| crystal | space group | method | result |
|---|---|---|---|
| CaZnGa2Al | I-4m2 | r2SCAN | magnitude of CQ(Zn) 7.71 MHz; highest-frequency Zn NQR line 2.31 MHz; electric field gradient Vzz at Ga 1.91 ×10²¹ V/m²; Ga-site field-gradient asymmetry parameter 0.51; magnitude of CQ(Ga) 7.89 MHz; highest-frequency Ga NQR line 4.11 MHz |
| LBO (LiB3O5) | - | r2SCAN | ⟨V_Bader⟩(Li) 3.3 Å^3; ⟨V_Bader⟩(B) 1.4 Å^3; ⟨V_Bader⟩(O) 14.5 Å^3 |